r2SCAN+rVV10 gives a 2D sheet of VCl$_3$ a computed energy band gap of 0.5 eV.
HSE06 gives CaSb$_2$O$_4$ (#139) (on the lattice of CaIn2O4) a computed energy band gap of 2.3 eV.
HSE06 predicts that HfZrAsP (#187) has a computed energy band gap of 0.0 eV.
DD-RSH-CAM predicts that C$_7$H$_{16}$F$_3$NO$_3$S (#2) (at 1 GPa) has a computed energy band gap of 11.5 eV.